Computed values

formula  symmetry  case  functional  remark  E_surf [J/m2]
cubic Ca1 Tl3  Pm-3m  (111) facet, 16.5 Å film  HSE06  doubtful: it includes the strain energy of another functional's geometry  0.40
tetragonal Pt2 Sn1 Y2  P4/mbm  (100) facet, 7.6 Å film  r²SCAN+SOC  -  1.47
Ti2VSi2  P4/mbm  (100) surface, 9.6 Å film  PBEsol  -  2.85
tetragonal Ag4 Cu1 Mg5  P4/mmm  (101) facet, 12.6 Å film  PBEsol  -  1.20
trigonal Al1 Pd4 Zn1 Zr2  P-3m1  (10-10) facet, 3.7 Å film  HSE06  doubtful: it includes the strain energy of another functional's geometry  2.03
trigonal Al4 Cu1 Ni1  P-3m1  (10-10) facet, 4.9 Å film  r²SCAN  -  1.21
tetragonal In1 Ir2 W1  P4/mmm  (110) facet, 12.1 Å film  PBEsol  -  2.37
Y4AuCu2Zn  R-3m  (10-10) surface, 5.7 Å film  HSE06  doubtful: it includes the strain energy of another functional's geometry  1.19
monoclinic K1 O3 Ta1  C2/c  (010) facet, 10.6 Å film  PBEsol  -  0.68
hexagonal Pt1 Sb1 Sr1  P-6m2  (11-20) facet, 4.5 Å film  PET-MAD-S 1.6 (machine-learned potential)  -  0.79
tetragonal Ir8 Pt1  I4/mmm  (101) facet, 13.9 Å film  PBEsol  -  3.22
orthorhombic Cd2 Mg1 Te3  Cmc2_1  (110) facet, 4.5 Å film  PET-MAD-S 1.6+D3(BJ) (machine-learned potential)  -  0.36
rhombohedral Mg1 Zr3  R-3m  (10-10) facet, 9.1 Å film  r²SCAN  -  1.52
tetragonal Ag1 Pd1 Zr1  I4mm  (100) facet, 8.7 Å film  PBEsol  -  2.12
monoclinic Cd2 Pb1 Se3  C2/c  (010) facet, 12.3 Å film  TM  doubtful: it includes the strain energy of another functional's geometry  0.40
hexagonal B6 Hf1 Sc2  P6/mmm  (10-10) facet, 18.8 Å film  r²SCAN  -  3.14
monoclinic Al3 Co1 Ti4  Cm  (010) facet, 6.0 Å film  HSE06  doubtful: it includes the strain energy of another functional's geometry  1.91
monoclinic Au1 Cu1 Rb2 Te2  C2/m  (010) facet, 8.1 Å film  PBEsol  -  0.31
orthorhombic Al1 Mg2 Pd5  Pbam  (100) facet, 10.8 Å film  r²SCAN+SOC  doubtful: it includes the strain energy of another functional's geometry  1.63
tetragonal Cu2 Pt3 W1  P4/mmm  (110) facet, 3.9 Å film  LDA  -  2.88
CaRhSn2  Cmcm  (001) surface, 7.5 Å film  MACE-MPA-0 (machine-learned potential)  -  0.80
RbIrTe2  R-3m  (11-20) surface, 6.2 Å film  PET-OMAD-S (machine-learned potential)  -  0.62
tetragonal Hf1 Nb1 Sn1 Ti1  P4mm  (110) facet, 12.3 Å film  r²SCAN  -  1.63
RhAsS  P213  (001) surface, 14.4 Å film  PET-OMat-S (machine-learned potential)  -  1.01